DFT results

glassy Ga2O3, Ga atom (bonded to 4 O; 1.55 Å from the defect) at an O vacancy (charge +2; the missing O was bonded to 3 Ga; nearest metals Ga at 1.6 Å, Ga at 2.0 Å, Ga at 2.1 Å, Ga at 3.6 Å and Ga at 3.6 Å) by LAK on r²SCAN geometries (remark: such values missed their lab check; a learned potential made the glass; includes a lasting rearrangement of the glass) -> quadrupole coupling C_Q of ⁷¹Ga -18.7 MHz
amorphous gallium-zinc oxide (1:1 Ga:Zn), Ga atom (bonded to 4 O; 3.09 Å from the defect) at an O vacancy holding one H (charge +1; as H on metal; the missing O was bonded to 2 Ga and 1 Zn; nearest metals Zn at 1.9 Å, Ga at 2.0 Å, Ga at 3.1 Å, Zn at 3.3 Å and Zn at 3.5 Å) by r2SCAN (remark: such values missed their lab check; a learned potential made the glass) -> quadrupole coupling C_Q of ⁷¹Ga 16.6 MHz, field-gradient asymmetry η 0.67